Calculations on Y2Rh3Ge (#166) with DFT (r2SCAN) yield a calculated energy gap of 0.0 eV.
With G0W0 with spin-orbit coupling, we obtain for BiScO4 (#13) a calculated energy gap of 3.0 eV.